monoclinic LuAg(SO4)2 (P21/m) / DFT (r2SCAN) / electrons per atom (filled shells, Ag 4d): 9.9 / band centre from the valence band top (filled shells, Ag 4d): -1.06 eV / electrons per atom (filled shells, Lu 5d): 1.2 / band centre from the valence band top (filled shells, Lu 5d): -5.59 eV / electrons per atom (filled shells, Lu 4f): 14 / band centre from the valence band top (filled shells, Lu 4f): -3.45 eV
tetragonal Pd3Ag4Bi (I4/mmm) / DFT (r2SCAN) (remark: metallic, and in good metals electrons carry most of the heat) / bulk over shear modulus: 4.38 / longitudinal sound speed: 3.59 km/s / transverse sound speed: 1.50 km/s / mean sound speed: 1.70 km/s / Debye temperature: 195 K / minimum lattice thermal conductivity: 0.54 W/(m K)
orthorhombic AgCu2GaSe4 (Pmn21) / hybrid DFT (HSE06) / computed band gap: 0.00 eV
monoclinic Ca2InBiSb (P21/m) / r2SCAN+rVV10 / energy of formation: -0.84 eV/atom
tetragonal Y2MgAg4Al3 (P-4m2) / DFT (r2SCAN) / energy of formation: -0.30 eV/atom
LaYAu2Ge2 (P3m1) / DFT (r2SCAN) / elastic constant (C11): 182 GPa / elastic constant (C12): 78.1 GPa / elastic constant (C13): 64.1 GPa / elastic constant (C33): 102 GPa / elastic constant (C44): 49.3 GPa / elastic constant (C14): 5.0 GPa
monoclinic Tl3CmBr6 (P21/c) / r2SCAN+rVV10 / energy of formation: -1.38 eV/atom
tetragonal Pd5InSb (P4/mmm) / DFT (r2SCAN) / shear modulus: 50.9 GPa / Young's modulus: 137 GPa / Poisson ratio: 0.35 / density: 10.6 g/cm³ / hydrostatic bulk modulus: 149 GPa / universal anisotropy index: 0.85
Ba2CaAu2 (P4/mbm) / DFT (r2SCAN) (remark: metallic, and in good metals electrons carry most of the heat) / bulk over shear modulus: 2.55 / longitudinal sound speed: 2.56 km/s / transverse sound speed: 1.30 km/s / mean sound speed: 1.46 km/s / Debye temperature: 133 K / minimum lattice thermal conductivity: 0.27 W/(m K)
tetragonal LiGdBr4 (I41/a) / r2SCAN+rVV10 / energy of formation: -1.96 eV/atom
monoclinic Ca2MnN3 (C2/c) / hybrid DFT (HSE06) / computed least direct gap: 1.78 eV
monoclinic Bi2RhS4 (C2/m) / DFT (r2SCAN) / computed band gap: 0.00 eV